Sc₄In₂O₉ in P3̄c1, #165, vacancy on the indium sublattice by r2SCAN with HSE06 band edges => no. of unpaired electrons for defect charge +2 1, no. of unpaired electrons for defect charge +1 2, no. of unpaired electrons for defect charge 0 1, no. of unpaired electrons for defect charge -1 0.00, no. of unpaired electrons for defect charge -2 1, no. of unpaired electrons for defect charge -3 0.00
BaCaGa4O8 in Imm2, Co on Ga's site by r2SCAN with HSE06 band edges (remark: further charges may be stable) => no. of unpaired electrons for defect charge +1 5, no. of unpaired electrons for defect charge 0 4, no. of unpaired electrons for defect charge -1 3